Computed values

crystal	space group	system	method	calculated band gap [eV]
SnTaO₃	C2, No. 5	-	DFT (LDA)	0.00
Hf₂NbFe₄Ge₄	Immm, No. 71	spins ferromagnetic	DFT (LDA)	0.00